At the r²SCAN level, the (11-1) surface of HfW2O6 (space group P21/c) shows a surface energy of 1.57 J/m². At the r²SCAN level, Ta6MoN7(10-10) (space group P3_1) shows a surface energy of 2.99 J/m². At the r²SCAN level, FeOsAl4(116) (space group I4_1/amd) (nonmagnetic calculation) shows a surface energy of 2.21 J/m². At the r²SCAN level, Y2ThSiON4(100) (space group Cmc2_1) shows a surface energy of 1.30 J/m². At the r²SCAN level, the (102) surface of PaTa (space group P4/nmm) shows a surface energy of 1.88 J/m². At the r2SCAN+rVV10 level, YScSe3(102) (space group Fddd) shows a surface energy of 0.73 J/m². At the r²SCAN level, alpha-bismuth ferrite(11-20) shows a surface energy of 1.08 J/m². At the r²SCAN level, CaScGaO4(110) (space group Pnma) shows a surface energy of 1.38 J/m². At the r²SCAN level, NiGa16TiSn6O40(010) (space group P1) (nonmagnetic calculation) shows a surface energy of 1.08 J/m². According to r²SCAN, YSn4(110) (space group I4/m) has a surface energy of 0.52 J/m². According to r²SCAN, the (001) surface of rhodium(III) oxide(II) has a surface energy of 1.89 J/m². At the r²SCAN level, BiMg2VO6(101) (space group Pnma) (remark: perhaps lowered by a distortion) shows a surface energy of 0.93 J/m². At the r2SCAN+rVV10 level, the (1-12) surface of K2PbSnIBrCl4 (space group P-1) shows a surface energy of 0.21 J/m². According to r²SCAN, Ti2CuAuSi2(114) (space group Immm) has a surface energy of 1.72 J/m². At the r²SCAN level, Zr2TiN4(201) (space group Pnma) shows a surface energy of 1.52 J/m². At the r2SCAN+rVV10 level, the (0001) surface of Sr2La2O5 (space group R-3m) shows a surface energy of 0.47 J/m².